Computed values

monoclinic Ba2Y3Se6 (space group C2/m, #12) | r²SCAN+rVV10 | partial DOS of Ba 5d states at EF per eV and Ba atom: 0.41 | partial DOS of Y 4d states at EF per eV and Y atom: 0.58 | partial DOS of Se 4p states at EF per eV and Se atom: 0.037
tetragonal Sc5Mg4Rh (space group P4/mmm, #123) | DFT-r2SCAN | partial DOS of Sc 3d states at EF per eV and Sc atom: 1.14 | partial DOS of Rh 4d states at EF per eV and Rh atom: 0.56
Dy3Pd2Ga9 (space group Immm) | DFT-r2SCAN | partial DOS of Dy 5d states at EF per eV and Dy atom: 0.31 | partial DOS of Pd 4d states at EF per eV and Pd atom: 0.13 | partial DOS of Ga 4s states at EF per eV and Ga atom: 0.032 | partial DOS of Ga 4p states at EF per eV and Ga atom: 0.092
tetragonal UNi2As2 (space group P4/nmm, #129) | DFT-r2SCAN | partial DOS of U 6d states at EF per eV and U atom: 0.25 | partial DOS of U 5f states at EF per eV and U atom: 1.20 | partial DOS of Ni 3d states at EF per eV and Ni atom: 0.37 | partial DOS of As 4s states at EF per eV and As atom: 0.019 | partial DOS of As 4p states at EF per eV and As atom: 0.16
orthorhombic La2Rh2Zn (space group Immm, #71) | DFT-r2SCAN | partial DOS of La 5d states at EF per eV and La atom: 0.94 | partial DOS of La 4f states at EF per eV and La atom: 0.087 | partial DOS of Rh 4d states at EF per eV and Rh atom: 0.38 | partial DOS of Zn 3d states at EF per eV and Zn atom: 0.014
orthorhombic VRu2Ir (space group Ama2, #40) | DFT-r2SCAN | partial DOS of V 3d states at EF per eV and V atom: 0.99 | partial DOS of Ru 4d states at EF per eV and Ru atom: 0.87 | partial DOS of Ir 5d states at EF per eV and Ir atom: 0.56
HoRh6Ge4 (space group P-6m2) | DFT-r2SCAN | partial DOS of Ho 5d states at EF per eV and Ho atom: 0.32 | partial DOS of Rh 4d states at EF per eV and Rh atom: 0.42 | partial DOS of Ge 4s states at EF per eV and Ge atom: 0.047 | partial DOS of Ge 4p states at EF per eV and Ge atom: 0.14
orthorhombic V3Pd2Pt3 (space group Immm, #71) | DFT-r2SCAN | partial DOS of V 3d states at EF per eV and V atom: 1.41 | partial DOS of Pd 4d states at EF per eV and Pd atom: 0.43 | partial DOS of Pt 5d states at EF per eV and Pt atom: 0.47
tetragonal Li2Mg2PdAuGa2 (space group P-4m2, #115) | DFT-r2SCAN | partial DOS of Pd 4d states at EF per eV and Pd atom: 0.18 | partial DOS of Au 5d states at EF per eV and Au atom: 0.077 | partial DOS of Ga 4s states at EF per eV and Ga atom: 0.056 | partial DOS of Ga 4p states at EF per eV and Ga atom: 0.64
rhombohedral KPdF6 (space group R-3m, #166) | DFT-r2SCAN | partial DOS of Pd 4d states at EF per eV and Pd atom: 1.35 | partial DOS of F 2p states at EF per eV and F atom: 0.40
tetragonal Ba2Pt4ZnSb3 (space group P-4m2, #115) | DFT-r2SCAN | partial DOS of Ba 5d states at EF per eV and Ba atom: 0.47 | partial DOS of Pt 5d states at EF per eV and Pt atom: 0.33 | partial DOS of Zn 3d states at EF per eV and Zn atom: 0.006 | partial DOS of Sb 5s states at EF per eV and Sb atom: 0.032 | partial DOS of Sb 5p states at EF per eV and Sb atom: 0.47
orthorhombic YZn6Ga6 (space group Immm, #71) | DFT-r2SCAN | partial DOS of Y 4d states at EF per eV and Y atom: 0.41 | partial DOS of Zn 3d states at EF per eV and Zn atom: 0.011 | partial DOS of Ga 4s states at EF per eV and Ga atom: 0.10 | partial DOS of Ga 4p states at EF per eV and Ga atom: 0.23